Simulation summary

SiO$_{2}$ (space group P3$_{1}$21), low-quartz structure, stretched by the same strain along both in-plane axes of (11$\bar{2}$0), thickness free to change; DFT-PBEsol; true stress averaged over the two in-plane directions at ε$_{biax}$ = 5.2%: 5.57 GPa; true stress averaged over the two in-plane directions at ε$_{biax}$ = 5.5%: 6.07 GPa; true stress averaged over the two in-plane directions at ε$_{biax}$ = 6%: 7.11 GPa; true stress averaged over the two in-plane directions at ε$_{biax}$ = 8%: 11.1 GPa; true stress averaged over the two in-plane directions at ε$_{biax}$ = 10%: 15.1 GPa; true stress averaged over the two in-plane directions at ε$_{biax}$ = 12%: 19.0 GPa